Simulation summary

HSE06 on r²SCAN geometries run on amorphous InGaZnO4 of low density (5.53 g/cm³), O atom (bonded to 1 In, 1 Ga and 1 Zn at 1.82 to 2.09 Å), defect-free, quenched sample 3 (remark: such values missed their lab check; a learned potential made the glass) finished: C_Q(¹⁷O) = 4.95 MHz
CCSD(T)//ωB97X-D3(BJ) run on the gas-phase ion-pair formation e⁻ + SeO(OH) → Se(OH)⁺ + O⁻ + e⁻ (remark: not checked against measurements) finished: thermodynamic threshold (T = 0 K) = 11.85 eV
PBEsol on r²SCAN geometries run on cubic Ir [Fm-3m], B interstitial at the (111) CTB (remark: not checked against measurements) finished: minimum segregation energy over the fault sites (E_seg < 0 when bound) = 0.224 eV, minimum segregation energy among sites near the fault, negative if attractive = 0.046 eV
DD-RSH-CAM run on sinoite (N2OSi2), P atom occupying a N lattice site (remark: the carriers may be the host's own; a charge may not be stable; a further charge may be stable) finished: highest stable defect charge state = 2 e
r²SCAN+rVV10 run on single Ru adatom on the Ta(110) surface whose outermost layer is one-quarter Ag (remark: the added element's arrangement is assumed) finished: exchange-reaction energy with a surface atom = -1.685 eV
a collision-limit estimate on CCSD(T)//PBE0-D3(BJ) with Lindemann falloff run on gas-phase reaction SiH2Br2 → SiH2Br + Br (remark: not checked against measurements) finished: lg(k_upper / s⁻¹) at 300 °C, 100 Pa of N2 = -20.0
transition-state theory on r²SCAN+rVV10 run on dried amorphous SiO2, with strained, exposed Si and 1.4 free OH per nm², reaction HfCl4 → HfCl3* + Cl* at a full inhibitor layer of butanethiol (bound by BuSH → C4H9S* + H*; 0.7 per nm²), 1.45 nm² cell, gas at 10 Pa (remark: not checked against measurements; from a constrained structure, not a true saddle; one patch of a glass that a learned potential made; the product can fall back, so it assumes a further step that takes 1 s; the slab has a lower form; with estimated vibrations) finished: log₁₀ of the net reaction rate per surface site (s⁻¹) at 150 °C, side reactions ignored = 0.5, log₁₀ of the net reaction rate per surface site (s⁻¹) at 250 °C, side reactions ignored = -2.0, log₁₀ of the net reaction rate per surface site (s⁻¹) at 350 °C, side reactions ignored = -3.7
HSE06 run on near-interfacial H_i defect in an a-Al2O3/a-In3GaZn2O8 stack, amorphous In3GaZn2O8 layer, 3.3 Å away from interface 2, bonded to 1 oxygen when the charge is +1, and to 1 indium and 1 zinc when it is -1 (remark: one site in one model) finished: total spin moment in charge state +1 = 0.00 μ_B, shortest bond length of the H atom, to O, charge state +1 = 0.962 Å, IAO charge of the H atom, charge state +1 = 0.37 e
transition-state theory with Eckart tunneling on ωB97M-V//ωB97X-D3(BJ) run on gas-phase protolysis Ru(dmpd)2 + HCl → Ru(dmpd)Cl + Hdmpd, Hdmpd: 2,4-dimethyl-1,3-pentadiene, dmpd: 2,4-dimethylpentadienyl (remark: this method missed its lab check on rates) finished: decadic logarithm of the reaction rate constant in cm³ per molecule per second at 100 °C in the high-pressure limit = -19.9, decadic logarithm of the reaction rate constant in cm³ per molecule per second at 200 °C in the high-pressure limit = -18.5, decadic logarithm of the reaction rate constant in cm³ per molecule per second at 300 °C in the high-pressure limit = -17.5, decadic logarithm of the reaction rate constant in cm³ per molecule per second at 400 °C in the high-pressure limit = -16.9
HSE06 run on wurtzite OZn [P6_3mc], Sb atom occupying a Zn lattice site, charge +2, spin 1/2, about C3v symmetry, nucleus: Zn with 4 O at 1.93 to 2.11 Å, 3.31 Å from the atom with the most spin, mean of 3 alike (remark: this charge is never the stable one) finished: eQV_zz/h (⁶⁷Zn) = 26.2 MHz, quadrupole asymmetry parameter = 0.35, ∫(ρ↑ − ρ↓) dV over the atom's Voronoi cell = 0.003 electrons, d-projected spin magnetization within the atom's PAW sphere = 0.001 electrons
HSE06 run on Mg-W co-doped wurtzite AlN with 6.25% Mg and 2.08% W on the cation sites, zero stress, single Al44Mg3WN48 SQS, monodomain state (remark: not checked against measurements) finished: piezoelectric coefficient e33 = 1.66 C/m², piezoelectric coefficient e31 = -0.61 C/m², piezoelectric coefficient e15 = -0.30 C/m², e31,f = -1.15 C/m²
r²SCAN on r²SCAN+rVV10 geometries run on bare W(110), Ru atom (in C8H8O2Ru; bonded to 6 C, and to 2 W of the surface) of reacted tricarbonyl(1,3-cyclohexadiene)ruthenium (split into C8H8O2Ru (on W) and CO (on W)), coverage 0.88 per nm² (remark: other products may be lower) finished: net Bader charge of the ruthenium atom in the ground state = 0.35 e, Bader atomic charge q(Ru) in the core-hole final state, hole charge counted = 0.00 e, Bader electrons gained by the adsorbate upon core-hole creation (overestimates the charge transfer) = 1.01